Computed values

At the rev-vdW-DF2 level, the band of the Si-N stretch of NH2 bonded to Si (mixed with the motion of the slab's own bonds; one mode per cell) at the reacting site after the step NH3(g) → NH2* + H* (at two bonded surface atoms (bare Si and bare Si)) on otherwise hydrogen-covered silicon (110) face (1.3 nm² supercell) (remark: not checked against measurements; the product may have lower forms) shows a per-cell infrared absorption intensity for light polarized normal to the surface of 7.2 km/mol. At the rev-vdW-DF2 level, the band of the antisymmetric deformation of CH3 bonded to Si (6 modes per cell) at the reacting site after the step O-H* + SiMe3Cl → O-SiMe3* + HCl on OH-terminated amorphous SiO2 (4.1 OH nm⁻²) (1.5 nm² supercell) (remark: not checked against measurements; one small patch, and a learned potential made the glass; the product may have lower forms) shows a per-cell infrared absorption intensity for light polarized normal to the surface of 6.2 km/mol. At the rev-vdW-DF2 level, the band of the antisymmetric N-H stretch of NH2 bonded to Si (2 modes per cell) at the reacting site after the step N-MoF5* + NH3 → N-MoF4(NH2)* + HF (earlier: MoF6 binds at N-H and loses F as HF; one surface proton had also moved) on β-phase Si3N4 (0001) surface with areal densities of 6.0 NH2/nm² and 6.0 NH/nm² (1.5 nm² supercell) (remark: not checked against measurements; the product may have lower forms) shows a per-cell infrared absorption intensity for light polarized normal to the surface of 8.7 km/mol. At the r2SCAN+rVV10 level, the band of the Ge-H stretch of GeH bonded to three Ge (5 modes per cell) at the reacting site before the step Ge-H* + Hf(NEtMe)4 → Ge-Hf(NEtMe)3* + HNEtMe on hydrogen-terminated germanium (100)-(2×1) with one hydrogen atom at each end of every dimer (1.3 nm² supercell) (remark: not checked against measurements; this method's intensities are noisy on Si and Ge, and weak ones by twofold or more) shows a per-cell infrared absorption intensity for light polarized normal to the surface of 140 km/mol. According to r2SCAN+rVV10, the band of the Ga-H stretch of GaH bonded to three N (one mode per cell) at the reacting site before the step H* + H* → H2(g) (at two bonded surface atoms (Ga-H and N-H)) on otherwise clean GaN(10-10) (1.3 nm² cell) (remark: not checked against measurements) has a per-cell infrared absorption intensity for light polarized normal to the surface of 56 km/mol. According to DFT (PBEsol), the band of the antisymmetric Hf-O stretch of O bonded to two Hf (mixed with the antisymmetric Hf-O stretch of O bonded to three Hf; one mode per cell) at the reacting site after the step O-H* + O-HfCl3* → (O)2HfCl2* + HCl (earlier: HfCl4 binds at O-H and loses Cl as HCl) on hydroxylated (-111) face of monoclinic-phase HfO2 with singly coordinated OH at 2.3 nm⁻² and bridging OH at 2.3 nm⁻² (1.3 nm² supercell) (remark: not checked against measurements; the product may have lower forms) has a per-cell infrared absorption intensity for light polarized normal to the surface of 160 km/mol. At the DFT (PBEsol) level, the band of the O-H stretch of OH bonded to three Al (7 modes per cell) on hydroxylated α-Al2O3(0001) (5.1 terminal OH/nm², 5.1 bridging OH/nm²) (1.4 nm² supercell) (remark: not checked against measurements) shows a per-cell infrared absorption intensity for light polarized normal to the surface of 150 km/mol. According to DFT (PBEsol), the band of the scissor of NH2 bonded to Al (mixed with the scissor of NH2 bonded to Al and Mo; 5 modes per cell) at the reacting site after the step N-H* + MoO2Cl2 → N-MoO2Cl* + HCl on AlN(10-10), with one NH2 on each top Al and one H on each top N (0.9 nm² cell) (remark: not checked against measurements; the product may have lower forms; rough, from few k-points) has an IR intensity per cell summed over both in-plane directions of 50 km/mol. According to r2SCAN+rVV10, the band of the C-H stretch of CH bonded to three C (one mode per cell) at the reacting site before the step C-H* + HfCl4 → C-HfCl3* + HCl on diamond(111) with 1 ML of H (one on each surface C atom) (0.9 nm² supercell) (remark: not checked against measurements) has a per-cell infrared absorption intensity for light polarized normal to the surface of 15 km/mol. At the DFT (PBEsol) level, the band of the umbrella of CH3 bonded to Si (3 modes per cell) at the reacting site after the step O-H* + SiMe3(NMe2) → O-SiMe3* + HNMe2 on 4H-SiC(0001), with one OH on each top Si atom (1.0 nm² cell) (remark: not checked against measurements; an idealized termination; the product may have lower forms; rough, from few k-points) shows an IR intensity per cell summed over both in-plane directions of 78 km/mol.